DFT results

We ran GGA-PBE on PbPd2As2(100) (space group P4/nmm) (8.8 Å thick film) and found that its γ_surf is 0.5 J/m².

We ran WC on a neutral S-on-Sn antisite (6-fold site) in Sn2SO3 (space group R-3m) (24-atom cell) and found that its theoretical largest gap near EF is 1.585 eV and its theoretical HOMO-LUMO gap is 1.585 eV.

When a (010) slab of GaAl2P3 (~12 Å thick ({110} of the parent cubic lattice)) is calculated with LAK, the valence band maximum below the vacuum level is 6.0 eV.

When ZnBi(010) (space group Pbca) (12.2 Å thick film) is calculated with WC (remark: doubtful: it includes the strain energy of another functional's geometry), the γ_surf is 0.3 J/m².

We ran DFT-LDA on TaNb2C3 (space group I4/mmm) and found that its near-Fermi-level density of states (DOS, window half-width ≈ 0.2 eV) is 0.301 states/eV per atom.

When the (110) surface plane of tetrataenite (NiFe) (3.6 Å thick film) is calculated with GGA-PBE, the average nearest-neighbour interatomic distance is 2.432 Å, the slab thickness between the outermost nuclei is 1.721 Å and the closest atom–atom distance is 2.410 Å.

When Zn4SeS3 (space group P-43m) is calculated with LDA (VWN) (remark: doubtful: it includes the strain energy of another functional's geometry), the mixing enthalpy with respect to F-43m ZnS and F-43m ZnSe is 7.773 meV atom⁻¹.

When yttrium monochloride (space group R-3m) is calculated with PBE+D3(BJ), the average volume per atom is 27 Å3/atom.